Computed values

We ran r²SCAN with half a core hole on an O atom (neighbours Zn at 1.82 Å (which has 3 O), Zn at 1.93 Å (4 O), Zn at 1.95 Å (5 O); 3.61 Å from the defect) at an O vacancy (charge +2; the missing O was bonded to 2 Ga and 2 Zn; nearest metals Zn at 2.1 Å, Ga at 2.5 Å, Ga at 2.6 Å, Ga at 2.6 Å and Zn at 2.7 Å) in amorphous Ga-Zn mixed oxide with a molar Ga-to-Zn ratio of 1:2 (broadening = 1 eV, energy calibrated to expt. ZnO peak) (remark: not checked against measurements; a learned potential made the glass) and found that its O K-edge absorption intensity at the top of peak 1 of 4 (as a cross section) is 0.95 Mb, its σ_abs at O K-edge peak 2 of 4 is 0.88 Mb, its maximum cross-section of the 3rd of 4 peaks in the O K-edge absorption spectrum is 0.62 Mb and its cross section at the 4th of 4 maxima in the O K-edge XANES is 0.52 Mb. We ran r²SCAN molecular dynamics on one impact of a neutral 50 eV Ar atom on structurally rearranged model of a-Si3N4 with F and NH species (normally incident, aimed 0.33 Å from H at depth 1.0 Å and 0.78 Å from N at depth 1.8 Å, substrate temperature 0 K, depths relative to the highest substrate atom, negative above it) (remark: one trajectory, not a mean; a learned potential made the glass) and found that its instantaneous separation r between the projectile and its nearest neighbour at 0.8 fs is 2.97 Å, its instantaneous separation r between the projectile and its nearest neighbour at 5 fs is 2.33 Å, its instantaneous separation r between the projectile and its nearest neighbour at 9.2 fs is 1.71 Å, its instantaneous separation r between the projectile and its nearest neighbour at 13.5 fs is 1.31 Å, its instantaneous separation r between the projectile and its nearest neighbour at 16.9 fs is 1.52 Å and its instantaneous separation r between the projectile and its nearest neighbour at 18.4 fs is 1.68 Å. When the Cu_Zn–Si_Zn complex in wurtzite ZnO [P6_3mc, No. 186] (charge +2, spin 1/2, about C1 symmetry, nucleus: O with 1 Cu at 1.89 Å and 3 Zn at 1.96 to 2.01 Å, 1.89 Å from the atom with the most spin) is calculated with DFT-HSE06, the ¹⁷O A-tensor eigenvalue of smallest magnitude is -21.7 MHz, the intermediate-magnitude principal value of the ¹⁷O hyperfine tensor is -21.8 MHz, the oxygen-17 hyperfine interaction tensor eigenvalue farthest from zero is -73.0 MHz and the core contribution to the ¹⁷O Fermi contact term is 13.6 MHz. We ran DFT-HSE06 on Ti_i in Mg3CdTe4 [P-43m, No. 215] (ordered alloy, elemental reference states for all atomic chemical potentials) (remark: a lower state may be missing; a hybrid suits this metal reservoir poorly; not checked against measurements) and found that its formation energy (E_F = E_g/2) is 0.85 eV, its preferred defect charge q with the electron chemical potential at mid-gap is 2 e, its ΔE_f(q = +3) with the Fermi energy at the VBM is -1.95 eV, its ΔE_f(q = +2) with the Fermi energy at the VBM is -1.90 eV and its ΔE_f(q = +1) with the Fermi energy at the VBM is -0.48 eV. When the Al_Si–N_O complex in hafnon (HfSiO4) (charge +3, spin 1/2, about C1 symmetry, nucleus: Si with 4 O at 1.62 to 1.64 Å, 3.02 Å from the atom with the most spin) is calculated with r²SCAN on HSE06 geometries, the net spin within the atom's Voronoi cell is 0.001 electrons. When the etch step (*Ge)(*GeH)2GeI + HI(g) → (*GeH)2GeI2 + *GeH (HI breaking the Ge-Ge back bond) on Ge(110) surface with each topmost Ge atom bonded to one H atom (computational cell spanning 1.36 nm² in the surface plane) is calculated with HSE06-D3(BJ)//r²SCAN+rVV10 with a ωB97M-V cluster correction (remark: not checked against measurements), the E_ads = E(surface + reactant) − E(surface) − E(reactant) is -0.24 eV. We ran ωB97X-D3(BJ) on an intermediate of the proton-transfer (protolysis) reaction MoO(NH2)3Cl + NH3 → MoO(NH2)4 + HCl in the gas phase (singlet, whose only reacting bonds are the old H-N and the new Mo-N, off the path) and found that its entropy with respect to the infinitely separated reactants (298 K, 1 bar) is -140.0 J/(mol K) and its Hirshfeld group charge Q of the atoms originating from the first reactant is -0.13 e. We ran LAK on r²SCAN geometries on an In atom (bonded to 6 O at 2.06 to 2.34 Å) (the lower in coupling of 2 such) in In2O3 with an amorphous structure (pristine, quenched model 6) (remark: such values missed their lab check, which had only other elements; a learned potential made the glass; the sign means little, as η is near 1) and found that its ¹¹⁵In quadrupolar coupling constant C_Q is -125 MHz. We ran DFT-r2SCAN on interstitial Co in cubic Sc2O3 [Ia-3] and found that its net atomic charge of Co from Bader analysis, defect charge state -3 is -0.42 e. We ran ωB97M-V//ωB97X-D3(BJ) on the gas-phase dissociation BH(tBu)2⁺ → BH(tBu) + tBu⁺ (remark: not checked against measurements) and found that its dissociation energy (T = 0 K) is 1.85 eV. When gaseous Zr(OtBu)3 (name: tris(tert-butoxo)zirconium) is calculated with G0W0@ωB97X-D3(BJ)//ωB97X-D3(BJ) (remark: not checked against measurements), the binding energy of occupied level 7, counted from the highest, with levels of like energy grouped is 13.9 eV, the binding energy of occupied level 8, counted from the highest, with levels of like energy grouped is 15.3 eV, the binding energy of occupied level 9, counted from the highest, with levels of like energy grouped is 15.7 eV, the binding energy of occupied level 10, counted from the highest, with levels of like energy grouped is 18.0 eV, the binding energy of occupied level 11, counted from the highest, with levels of like energy grouped is 18.3 eV and the binding energy of occupied level 12, counted from the highest, with levels of like energy grouped is 22.3 eV. When a •Si≡SiO2 dangling-bond center close to the interface between SiO2 and (110)-oriented Si0.75Ge0.25 biaxially strained to Si (1.4 Å into the amorphous SiO2 from interface 1, total charge 0, reaction: Si• + H2S → Si-SH + H) is calculated with HSE06 + transition-state theory with a kT/h prefactor (remark: one path at one site in one model; the bonds that change differ from those named; the released atom ends up bonded, not free; an end point may not be fully relaxed; more than one step, with one saddle converged; not checked against measurements), the log10(k_rev/s⁻¹) with zero-point energy correction at 125 °C is -5.2 and the log10(k_rev/s⁻¹) with zero-point energy correction at 400 °C is 2.4.